TaRu$_8$ (I4/mmm, no. 139) (-0.5% uniaxial strain along [001]) was studied in r2SCAN, where its average transverse strain equals 0.168 %.